(100) face of silicon, 2×1 reconstructed and covered with one hydrogen per dimer atom, after 1.7 hydrogen atoms per square nanometer are swapped for fluorine, recoil ejection of F from the surface, kick along the outward normal to the F atom, which has 1 F-Si bond to the surface and is outermost, 1.18 nm² cell at 0 K; HSE06 on r2SCAN geometries (remark: the same calculation in r2SCAN missed its lab check on differences between elements' cohesive energies); frozen-atom removal energy (to take neutral F far away with every atom frozen) 5.71 eV